Computed values

Crystal, Space group, Theory, Surface energy γ [J m⁻²]
AlCo₄Fe₂Si(113), P4/mmm, r²SCAN, 2.75